At the HISS level, Ti2Bi (I4/mmm) shows a calculated band gap of 0.00 eV. At the PBE0 level, AuTlThSe3 (Cmcm) shows a calculated band gap of 2.73 eV. According to DFT-HSE06, NiCo2Fe2 (R3m) has a calculated band gap of 0.00 eV. At the HISS level, the (1 0 0) facet of ScY2Ge2 (P4/mbm) (14.5 Å thin film) shows a calculated band gap of 0.00 eV.